Calculated properties

crystal & space group & case & functional & remark & quadrupole coupling eQVzz/h of ¹¹B [MHz] & field-gradient asymmetry η & net spin on the atom (in its Voronoi cell) [electrons] & net p spin on the atom (in its PAW sphere) [electrons] \\
\hline
h-BN & P63/mmc & Be on B's site next to Si on B's site, at the measured lattice, charge -1, spin 1/2, about C1 symmetry, nucleus: B with 3 N at 1.40 to 1.47 Å, 2.54 Å from the atom with the most spin & DFT-HSE06 & this charge is never the stable one & 3.74 & 0.24 & 0.012 & 0.005 \\